When Pb2FeCoO6 (Fm-3m) is calculated with PBEsol, the net magnetic moment μ is 0.55 μB/atom. We ran r2SCAN on Ni3TeO6 (R3) and found that its net magnetic moment μ is 0.20 μB/atom. We ran PBE on Mo3ReS5Se3 (P3m1, no. 156) and found that its net magnetic moment μ is 0.05 μB/atom. When BaNiO6SnW (F-43m, no. 216) is calculated with PBEsol, the net magnetic moment μ is 0.20 μB/atom. When hexagonal GeMnNi (P63/mmc, no. 194) ([1-100] axis strained by +3%, remaining dimensions unchanged) is calculated with PBE, the net magnetic moment μ is 1.04 μB/atom. We ran PBEsol on Ni (I4/mmm) and found that its net magnetic moment μ is 0.57 μB/atom. In the lab, Ni (Fm-3m) shows a saturation moment per atom of 0.6 μB (bulk). We ran r2SCAN on HgO14P4V2 (P-1, no. 2) (-3% (010) biaxial strain, out-of-plane dimension fixed) and found that its net magnetic moment μ is 0.19 μB/atom. When Na2MnFeF6 (C2/m) is calculated with HSE03 (remark: not the ground state), the net magnetic moment μ is 0.90 μB/atom. When Gd2Au6Zn3 (R-3c) is calculated with PBE+U, the net magnetic moment μ is 1.34 μB/atom. When GaNdO3 (Pm-3m, no. 221) is calculated with PBE (remark: doubtful), the net magnetic moment μ is 0.60 μB/atom. When Rb4CuFeF8 (I4/mcm) is calculated with PBE+U, the net magnetic moment μ is 0.36 μB/atom. We ran r2SCAN on MnAs (F-43m) and found that its net magnetic moment μ is 2.00 μB/atom. In the lab, MnAs (phase not stated) shows a saturation moment per atom of 1.7 μB (saturation moment at 0 K). When ErP2 (P6/mmm) is calculated with LDA, the net magnetic moment μ is 0.76 μB/atom. When Al2O6ScTi (R3, no. 146) is calculated with SCAN, the net magnetic moment μ is 0.10 μB/atom. We ran PBEsol on CoFeMn (I4mm, no. 107) (remark: doubtful) and found that its net magnetic moment μ is 0.42 μB/atom. When CoTe4V (P-6m2, no. 187) is calculated with LDA, the net magnetic moment μ is 0.11 μB/atom. We ran PBE+D3(BJ)-ATM on tetragonal MoO2 and found that its net magnetic moment μ is 0.66 μB/atom. When Re2S3Te (P3m1) is calculated with PBE+D3(BJ), the net magnetic moment μ is 0.07 μB/atom. We ran r2SCAN on MnPdTi2O6 (R3) and found that its net magnetic moment μ is 0.30 μB/atom. We ran r2SCAN on F6LiMnRb (Imma, no. 74) and found that its net magnetic moment μ is 0.33 μB/atom. When CeNi5 (P6/mmm) (at 12 GPa, started as Cccm) is calculated with PBEsol, the net magnetic moment μ is 0.10 μB/atom. We ran r2SCAN on B2 HfCo (Pm-3m) and found that its net magnetic moment μ is 0.49 μB/atom. We ran rSCAN on InMn2NaTe4 (I-42m, no. 121) and found that its net magnetic moment μ is 0.00 μB/atom. When Cr2MnO10Se2 (C2/m, no. 12) is calculated with PBE+U, the net magnetic moment μ is 0.33 μB/atom.